First-principles data

According to HSE06-D3(BJ), the band of the O-H stretch of weakly hydrogen-bonded OH bonded to Hf and Si (one mode per cell) at the reacting site after the step O-HfCl3* + H2Se → O-HfCl2(SeH)* + HCl (earlier: HfCl4 binds at O-H and loses Cl as HCl) on α-cristobalite SiO2(101) with 4.9 single silanols per nm² (1.6 nm² cell) (remark: such values missed their lab check in r2SCAN+rVV10; the product may have lower forms) has a harmonic wavenumber of 3677 cm-1.
At the PBEsol level, the band of the bend of OH bonded to Al and Hf (mixed with the Al-C stretch of CH3 bonded to Al and Hf; the lower in wavenumber of 2 such; one mode per cell) at the reacting site after the step O-H* + AlMe3 → O-AlMe2* + CH4 on hydroxylated monoclinic HfO2(-111) with terminal and bridging OH densities of 2.3 and 2.3 nm⁻² respectively (1.3 nm² cell) (remark: such values missed their lab check in r2SCAN+rVV10; the product may have lower forms) shows a harmonic wavenumber of 541 cm-1.
At the r2SCAN+rVV10 level, the band of the Ge-H stretch of GeH bonded to three Ge (the lower in wavenumber of 2 such; 2 modes per cell) at the reacting site after the step Ge-H* + SiMe3(NMe2) → Ge-SiMe3* + HNMe2 on H-passivated Ge(111) surface with one H bonded to each top-layer Ge (1.2 nm² cell) (remark: the product may have lower forms) shows a harmonic wavenumber (intensity-weighted mean) of 2028 cm-1, an anharmonic wavenumber (Morse estimate) of 1945 cm-1 and a harmonic wavenumber with D in place of H of 1443 cm-1.
According to r2SCAN+rVV10, the band of the symmetric Ge-H stretch of GeH2 bonded to two Ge (one mode per cell) at the reacting site after the step Ge2H6(g) → Ge2H5* + H* (at the two atoms of one dimer (bare Ge and bare Ge)) on clean Si(001)-2×1 (2.4 nm² cell) (remark: the product may have lower forms) has a harmonic wavenumber of 2099 cm-1, an anharmonic wavenumber (Morse estimate) of 2020 cm-1 and a harmonic wavenumber with D in place of H of 1492 cm-1.
According to PBEsol, the band of the umbrella of CH3 bonded to C (6 modes per cell) at the reacting site after the step N-H* + Mo(NtBu)2(NMe2)2 → N-Mo(NtBu)2(NMe2)* + HNMe2 on β-Si3N4(0001) with 6.0 NH2/nm² and 6.0 NH/nm² (1.5 nm² cell) (remark: such values missed their lab check in r2SCAN+rVV10; the product may have lower forms) has a harmonic wavenumber (intensity-weighted mean) of 1310 cm-1.
According to r2SCAN+rVV10, a gain peak (mostly the O-H stretch of hydrogen-bonded OH bonded to Ga and In) in the infrared difference spectrum (after less before, reacting groups only, field normal to the surface, 20 cm-1 line width) of the step O-H* + WF6 → O-WF5* + HF on a-InGaZnO4 terminated by OH at an areal density of 6.9 nm⁻² (1.2 nm² cell) (remark: such values missed their lab check in r2SCAN+rVV10; one small patch, and a learned potential made the glass; the product may have lower forms) has a harmonic wavenumber of 3261 cm-1.
According to rev-vdW-DF2, the band of the Co-S stretch of S bonded to C and three Co (mixed with the skeletal bend at S bonded to C and three Co; skeletal bend at Co bonded to 9 Co and S; the higher in wavenumber of 2 such; one mode per cell) at the reacting site after the step EtSH → SEt* + H* (EtSH dissociates at a bond to H) on clean (0001) surface of cobalt (0.8 nm² cell) (remark: such values missed their lab check in r2SCAN+rVV10; the product may have lower forms) has a harmonic wavenumber of 374 cm-1.